Calculated properties

## MnIr2Co (P4/mmm, no. 123)
vdW-DF-C09 results
D(E) averaged from about 0.4 eV below to about 0.4 eV above EF: 1.089 states/eV per atom
spin polarization near the Fermi level: 40.09 %
largest local magnetic moment (spin contribution): 2.392 Bohr magnetons

## ZrTiS4 (C2/m, no. 12)
r2SCAN+D3(BJ) results
volume per atom: 21 Å³ per atom